Computed values

With r²SCAN, we obtain for Ti<sub>3</sub>Sn (#223) an average Bader volume of Ti of 14.7 Å3 and an average Bader volume of Sn of 29.0 Å3.
Calculations on AlPSe<sub>2</sub>S<sub>2</sub> (#1) with r²SCAN+rVV10 yield an average Bader volume of Al of 5.9 Å3, an average Bader volume of P of 12.6 Å3, an average Bader volume of Se of 32.7 Å3 and an average Bader volume of S of 30.1 Å3.
Calculations on Sc<sub>3</sub>OsZn<sub>2</sub> (#65) with r²SCAN yield an average Bader volume of Sc of 11.2 Å3, an average Bader volume of Os of 28.2 Å3 and an average Bader volume of Zn of 22.5 Å3.
Calculations on MgCr4Se8 (F-43m) with r²SCAN yield an average Bader volume of Mg of 6.6 Å3, an average Bader volume of Cr of 10.7 Å3 and an average Bader volume of Se of 29.6 Å3.
With r²SCAN, we obtain for PuIr3B2 (P6/mmm) an average Bader volume of Pu of 18.0 Å3, an average Bader volume of Ir of 16.6 Å3 and an average Bader volume of B of 6.5 Å3.
Calculations on PtF3 (R-3) with r²SCAN yield an average Bader volume of Pt of 14.6 Å3 and an average Bader volume of F of 13.0 Å3.
Calculations on Ti<sub>4</sub>Nb<sub>4</sub>Ru (#69) with r²SCAN yield an average Bader volume of Ti of 12.1 Å3, an average Bader volume of Nb of 19.7 Å3 and an average Bader volume of Ru of 24.9 Å3.
With r²SCAN, we obtain for Cu5Au6Ga (Immm) an average Bader volume of Cu of 11.0 Å3, an average Bader volume of Au of 18.5 Å3 and an average Bader volume of Ga of 11.7 Å3.
With r²SCAN+U, we obtain for Sr2Cr2O7 (P-1) an average Bader volume of Sr of 16.8 Å3, an average Bader volume of Cr of 7.7 Å3 and an average Bader volume of O of 15.6 Å3.
With r²SCAN+rVV10, we obtain for K<sub>2</sub>Li<sub>3</sub>I<sub>5</sub> (#12) an average Bader volume of K of 22.6 Å3, an average Bader volume of Li of 4.2 Å3 and an average Bader volume of I of 55.7 Å3.
With r²SCAN, we obtain for Rh<sub>2</sub>WIn (#123) an average Bader volume of Rh of 16.4 Å3, an average Bader volume of W of 13.9 Å3 and an average Bader volume of In of 15.3 Å3.
Calculations on MgNi<sub>6</sub>P<sub>4</sub> (#187) with r²SCAN yield an average Bader volume of Mg of 5.4 Å3, an average Bader volume of Ni of 10.6 Å3 and an average Bader volume of P of 15.2 Å3.
With r²SCAN, we obtain for Lu<sub>3</sub>Ga<sub>5</sub>O<sub>12</sub> (LuGG) (#230) an average Bader volume of Lu of 11.5 Å3, an average Bader volume of Ga of 8.0 Å3 and an average Bader volume of O of 12.6 Å3.
With r²SCAN, we obtain for Zr<sub>8</sub>ON<sub>2</sub> (#12) an average Bader volume of Zr of 19.7 Å3, an average Bader volume of O of 10.3 Å3 and an average Bader volume of N of 12.7 Å3.
With r²SCAN, we obtain for VW4Cr5 (P4/mmm) an average Bader volume of V of 11.2 Å3, an average Bader volume of W of 16.7 Å3 and an average Bader volume of Cr of 11.3 Å3.
With r²SCAN, we obtain for La3Mg (Pm-3m) an average Bader volume of La of 35.0 Å3 and an average Bader volume of Mg of 30.0 Å3.